wurtzite ZnO with Al on 4.17% of the cation sites and compensating vacancies on 2.08% of the cation sites, stress-free, one quasi-random Zn45Al2O48 cell by DFT-PBEsol (remark: the same calculation in r2SCAN+rVV10 missed its lab check; the gap is narrow, which makes responses unsure) -> optical permittivity perpendicular to c 5.00, optical permittivity along c 5.04
β-Si3N4(0001) covered with NH2 (6.0 nm⁻²) and NH (6.0 nm⁻²), band of the antisymmetric N-H stretch of weakly hydrogen-bonded NH2 bonded to Si (2 modes per cell) at the reacting site after the step Ru(dmbd)(CO)3 → Ru(dmbd)(CO)2* + CO (dmbd = 2,3-dimethylbutadiene), supercell cross-section 1.5 nm² by r2SCAN+rVV10 (remark: the product may have lower forms) -> mean length of the stretching bonds 1.010 Å, Cartesian force constant between the bond's two atoms (along the bond) 42.3 eV/Å², hydrogen-bond length from H to C or N 2.33 Å
indium zinc oxide (amorphous, 1 In per 3 Zn), In atom (bonded to 6 O at 2.07 to 2.33 Å), pristine, quenched model 5 by HSE06 on r2SCAN geometries (remark: such values missed their lab check, which had only other elements; a learned potential made the glass) -> quadrupole coupling C_Q of ¹¹⁵In -171 MHz
cubic yttrium(III) oxide, Si(Y) center, 6-fold O-coordinated Y site, mean distance 2.28 Å, total magnetic moment 1 μB for q = +2 and 0 μB for q = +1 by DFT-r2SCAN (remark: this method missed its lab check) -> transition level above valence band (+2/+1) 0.03 eV, transition level below conduction band (+2/+1) 4.64 eV
reaction Ni(cyclo[C(CHCH3)CHCHCHCH])(EtCp)* → Ni(EtCp)* + cyclo[C(CHCH3)CHCHCHCH]* on Al-terminated Ni2Al3(10-11) by harmonic transition-state theory on optB88-vdW//rev-vdW-DF2 (remark: the same calculation in rev-vdW-DF2 missed its lab check on barriers) -> log10 of the forward rate constant in s⁻¹ (200 °C) 9.4, log10 of the forward rate constant in s⁻¹ (300 °C) 10.0, log10 of the forward rate constant in s⁻¹ (400 °C) 10.4, log10 of the backward rate constant in s⁻¹ (300 °C, per site at unit coverages) 3.2
reaction Cu(Cp)* + H* → Cu* + CpH* on Al/Cu-terminated θ-CuAl2(101) by optB88-vdW//rev-vdW-DF2 (remark: the same calculation in rev-vdW-DF2 missed its lab check; the saddle is only one stage's, and another may be higher; DFT didn't follow the whole path) -> activation barrier from the separately adsorbed reactants 0.97 eV
near-interface O_i at the GaN(0001)/Al2O3 interface, 2.9 Å into the amorphous Al2O3 from interface 2, the N face, (000-1), of GaN against Al2O3, bonded to 2 Al + 1 O at charge 0, bonded to 4 Al at charge -2, Fermi level at the VBM of GaN, against O2 molecules by HISS (remark: one site in one model; not checked against measurements) -> formation energy (charge 0) 0.89 eV
amorphous Ru46W28N26 with one W atom replaced by In, avg. over sites by PBEsol on r2SCAN geometries (remark: not checked against measurements; a learned potential made the glass; only 1 site gave a value; sites were chosen for an easy hop of the host's atom) -> binding energy to a neighbouring W vacancy (positive if they attract) -0.65 eV, activation energy of the vacancy hop relative to W's own (barrier difference less binding) 0.49 eV
α-cristobalite SiO2(101) with 4.9 single silanols per nm², band of the O-H stretch of hydrogen-bonded OH bonded to Hf and Si (one mode per cell) at the reacting site after the step O-HfCl3* + H2 → O-HfHCl2* + HCl (earlier: HfCl4 binds at O-H and loses Cl as HCl), 1.6 nm² cell by r2SCAN+rVV10 (remark: the product may have lower forms) -> mean length of the stretching bonds 0.977 Å, Cartesian force constant between the bond's two atoms (along the bond) 43.2 eV/Å², hydrogen-bond length from H to O 2.16 Å
complex of SiH3N(CH3)2 with atomic bromine that precedes the gas-phase abstraction yielding SiH2N(CH3)2 and HBr, spin multiplicity 2 by ωB97X-D3(BJ) -> entropy at 298 K and 1 bar relative to the separated reactants -121.1 J/(mol K), N-Br distance (additional bond between the two reactants) 2.52 Å, N-Br Mayer bond order (additional bond between the two reactants) 0.40, total Hirshfeld charge on the first reactant's atoms 0.22 e, net spin population on the first reactant's atoms 0.40
Mn solute at the fcc Cu Σ7 (321)[-111] STGB, dopant on Cu site, 4.18 dopant atoms/nm² by LDA + Landauer transport (remark: the same calculation in r2SCAN missed its lab check on pure metals' clean boundaries; the solute changed the boundary's structure; the functionals differ widely on the added resistance; what a magnetic solute adds depends strongly on the functional; may not be converged) -> specific resistance added to the clean boundary's 0.12 fΩ m², specific resistance 0.272 fΩ m², mean electron reflection probability 23.7 %, Landauer conductance per area 0.8737 ×10¹⁵ S/m²
uncovered (110) surface of SnO2 with the rutile structure, ordered monolayer of the carboxylic acid C9H18O2 (R-COOH → RCOO* + H*, R = octyl, H* on a surface anion), molecular coverage 2.33 nm⁻², 1 per periodic cell by rev-vdW-DF2 (remark: not checked against measurements; sensitive to the slab's thickness) -> reaction energy per molecule (from the uncoated surface and the gas, negative if favourable) -3.03 eV, reaction energy per area (from the uncoated surface and the gas, negative if favourable) -7.1 eV/nm²
Ge-Si hydrolysis step in acidic wet etching of SiGe (modeled by the GeH(SiH3)2-SiH3 cluster) with aqueous H3O⁺, microsolvated by 3 additional H2O, c(etchant) = 1 mol/L, direct path without an adduct by r2SCAN-D4/SMD//B3LYP-D4 (remark: this method missed its lab check) -> Gibbs energy of the reactant complex relative to the separated reactants (25 °C) 36.9 kJ/mol, Gibbs energy of the transition state relative to the separated reactants (Ge-O forms, Ge-Si breaks and 2 H transfers, 25 °C) 196.1 kJ/mol, Gibbs energy of the product complex relative to the separated reactants (25 °C) 54.1 kJ/mol
ZrSiO4 [I41/amd], N on O's site, charge +2, spin 1/2, about C1 symmetry, nucleus: N with 1 O at 1.40 Å, 1 Si at 1.83 Å and 1 Zr at 2.21 Å, part of the defect and with the most spin by DFT-HSE06 (remark: a lower, rearranged state exists) -> isotropic ¹⁴N hyperfine coupling a 38.9 MHz, axial ¹⁴N hyperfine coupling b (A∥ = a + 2b) 42.3 MHz, quadrupole coupling eQVzz/h of ¹⁴N -6.53 MHz, field-gradient asymmetry η 0.62, net spin on the atom (in its Voronoi cell) 0.802 electrons, net s spin on the atom (in its PAW sphere) 0.024 electrons
hydroxylated MgO(111), with 13.1 bridging OH per nm², Cl atom (in Cl3Ti; bonded to Ti; accepting an H bond from O; Cl-Ti 2.29 Å; one of 2 alike) of the adsorbed product of the step O-H* + TiCl4 → O-TiCl3* + HCl, coverage 1.09 per nm² by r2SCAN+rVV10 (remark: the product may have lower forms) -> hydrogen-bond length from H to its acceptor (accepted from O) 2.21 Å, height above the adsorbate-free surface's top heavy atom 2.7 Å
rutile (titania), Ru(Ti) center, charge +2, spin 1, about C2 symmetry, nucleus: Ru with 6 O at 1.80 to 2.07 Å, part of the defect and with the most spin by DD-PBE0 on HSE06 geometries (remark: transition-metal guests' couplings missed their lab check; the orbital term is left out, and may be large) -> isotropic ¹⁰¹Ru hyperfine coupling a 63.2 MHz, axial ¹⁰¹Ru hyperfine coupling b (A∥ = a + 2b) -14.6 MHz
nickel disilicide (NiSi2) [Fm-3m], C1 (fluorite) crystal structure by DFT-r2SCAN -> Bader charge of Ni (on the site beside 8 Si) -1.01 e
gas-phase dissociation SiH3(NMe2)⁺ → SiH3 + NMe2⁺ (rearranged) by ωB97M-V//ωB97X-D3(BJ) (remark: not checked against measurements) -> dissociation energy at 0 K 1.52 eV
indium gallium oxide (amorphous, 2 In per 1 Ga), metal with a share of the trapped electrons at an O vacancy (charge 0) by LAK on r2SCAN geometries (remark: such values missed their lab check; a learned potential made the glass; some sites may ionize in a larger cell; some sites aren't minima in HSE06; some sites include a lasting rearrangement of the glass) -> size of the quadrupole coupling C_Q of ⁷¹Ga (mean over 16 sites where that is Ga) 17.2 MHz, size of the quadrupole coupling C_Q of ⁷¹Ga (lowest of 16 sites where that is Ga) 10.1 MHz, size of the quadrupole coupling C_Q of ⁷¹Ga (highest of 16 sites where that is Ga) 30.7 MHz, scatter (1σ) of the size of the quadrupole coupling C_Q of ⁷¹Ga (over 16 sites where that is Ga) 5.8 MHz, size of the quadrupole coupling C_Q of ⁷¹Ga (mean over the 12 sites where it's bonded to 3 O) 16.4 MHz, size of the quadrupole coupling C_Q of ⁷¹Ga (mean over the 4 sites where it's bonded to 4 O) 19.5 MHz
La2Si2O7 glass, reaction Si-O + CH3OH → Si-OCH3 + H-O of one molecule with one Si-O bond, typical-bond average, N = 3 by r2SCAN+rVV10 (remark: this method missed its lab check on reaction energies; a learned potential made the glass; the search is unsure in glasses with a metal) -> reaction energy (from the free gas and the empty glass, negative if favourable) 1.20 eV
m-HfO2(001), bare and reconstructed, then with O replaced by 2 Cl at 5.7 per nm², recoil ejection of HfCl from the surface, HfCl pushed outward along the surface normal as a whole, 2 Hf-O and 3 Hf-Cl bonds to the substrate, Hf 2.26 Å under the highest atom, 1.06 nm² surface cell, 0 K by DFT-r2SCAN -> mean Bader charge of the O bonded to it (before the kick) -1.25 e
a 6-atom Au cluster on bare CoSi2(111), ending in a Si-Co-Si trilayer, lowest form found, unreacted with the surface by RPBE (remark: the same calculation in r2SCAN+rVV10 missed its lab check; a larger cell may hold a lower, longer shape) -> energy to detach one atom as an isolated adatom -0.31 eV
reaction HfH(NH2)CpCl* → HfH(NH2)Cl* + (Cp)* on Hf/N-terminated HfN(100) by optB88-vdW//rev-vdW-DF2 (remark: this method puts whole depositions too far uphill) -> reaction energy (each species adsorbed separately) 0.73 eV
p(2×2)-reconstructed Si(100) slab (initially adsorbate-free, tilted dimers) with Br added at a surface density of 10.2 nm⁻², recoil ejection of SiBr3 from the surface, COM kick to SiBr3 along the outward normal, E_recoil = 2.69 eV, 1 Si-Si bond to slab, group's Si at depth 1.15 Å from topmost atom, A_cell = 1.18 nm², T = 0 K, one run by r2SCAN molecular dynamics -> greatest force pulling the SiBr3 back 1.83 eV/Å, rise of the SiBr3 at the greatest force 0.890 Å, angle of its flight from the normal (as the SiBr3 comes clear) 12 degrees, kinetic energy of its lateral motion (as the SiBr3 comes clear) 0.01 eV, kinetic energy of its rotation and vibration (as the SiBr3 comes clear) 0.06 eV, kinetic energy of the slab (as the SiBr3 comes clear) 0.20 eV
heavily O-doped GaAlAs2 (P-4m2) with 1.56% substitution on the As sublattice (3.4×10²⁰ cm⁻³), ordered alloy, periodic array of neutral dopants, at the undoped r2SCAN lattice, site symmetry mm2, no spin-orbit coupling by LAK on r2SCAN geometries (remark: not checked against measurements; another form is close in energy, and other methods may prefer it) -> shift on doping of the lowest level into which the conduction band edge splits (majority spin) -0.284 eV, spectral weight of the lowest level into which the conduction band edge splits (majority spin) 9 %, shift on doping of the second-lowest level into which the conduction band edge splits (majority spin) 0.070 eV, spectral weight of the second-lowest level into which the conduction band edge splits (majority spin) 76 %
FE Hf0.5Zr0.5O2 (orthorhombic, Pca21, (001) orientation) contacted on both sides by TaC(001) electrodes shorted together, abrupt monodomain MFM stack, ordered alloy of 8 cation layers, rs-TaC strained to the ferroelectric's lattice, P with respect to cubic fluorite by PBEsol on r2SCAN+rVV10 geometries (remark: the same calculation in HSE06 missed its lab check; the electrode is strained by up to 5.3%) -> electron barrier (interface that the polarization points away from) 2.53 eV, electron barrier (interface that the polarization points toward) 1.08 eV, hole barrier (interface that the polarization points away from) 1.53 eV, hole barrier (interface that the polarization points toward) 2.98 eV
reaction Ru(EtCp)(dmpd)* → Ru(CH3C(CH)CHC(CH2)CH3)(EtCp)* + H* on Ru(10-15) precovered with 1.2 (EtCp) per nm², 1.69 nm² cell, dmpd: 2,4-dimethylpentadienyl by harmonic transition-state theory on r2SCAN+rVV10//rev-vdW-DF2 (remark: the same calculation in rev-vdW-DF2 missed its lab check on clean surfaces' barriers; may be too fast, as any rise to the separated fragments isn't counted) -> log10 of the forward rate constant in s⁻¹ (200 °C) 9.5, log10 of the forward rate constant in s⁻¹ (300 °C) 10.1, log10 of the forward rate constant in s⁻¹ (400 °C) 10.5, log10 of the reaction probability per collision from the gas (300 °C, if the layer doesn't block it) 0.0
gaseous PtMe2(PMe3), name: dimethyl(trimethylphosphine)platinum by binary-encounter-Bethe (BEB) theory on G0W0 levels//ωB97X-D3(BJ) (remark: not checked against measurements) -> total electron-impact ionization cross section at 50 eV 28.7 Å², total electron-impact ionization cross section at 70 eV 29.6 Å², total electron-impact ionization cross section at 100 eV 28.3 Å², total electron-impact ionization cross section at 200 eV 22.0 Å², total electron-impact ionization cross section at 500 eV 12.7 Å², total electron-impact ionization cross section at 1000 eV 7.65 Å²
zinc(II) oxide (ZnO), Os(Zn) center, overall spin moment 1 μB when the defect charge is +3, 0 μB when it is +2 by DFT-r2SCAN (remark: this method missed its lab check) -> transition level above valence band (+3/+2) 0.28 eV, transition level below conduction band (+3/+2) 0.98 eV
dissociation of adsorbed SiH3N(CH3)2 into adsorbed N(CH3)2 and SiH3 on the Si-terminated NbSi2(10-12) surface precovered with 13.7 silicon atoms per nm², cell cross-section 1.53 nm^2 by RPBE//rev-vdW-DF2 (remark: not checked against measurements; the surface itself rearranges; the layer rearranges into a higher form than its reference, and a lower one may exist; the layer has a lower arrangement that the search missed) -> reaction energy (each species adsorbed separately) -0.84 eV
reactant complex of the gas-phase ligand exchange Rh(EtCp)(chd) + AlCl3 → Rh(chd)Cl + Al(EtCp)Cl2, singlet; chd: 1,3-cyclohexadiene by ωB97X-D3(BJ) -> Al-C distance (bond that the reaction forms) 2.17 Å, Al-C Mayer bond order (bond that the reaction forms) 0.58
regular silicon–oxygen bond near the interface of SiO2 on Si0.5Ge0.5(001) strained to silicon, 0.6 Å into the Si0.5Ge0.5 from interface 1, total charge 0, reaction: Si-O + NH3 → Si-NH2 + H-O by r2SCAN+rVV10 (remark: one path at one site in one model; the bonds that change differ from those named; more than one step, with one saddle converged; not checked against measurements) -> energy of the transition state relative to the neutral site alone and NH3 in the gas 1.80 eV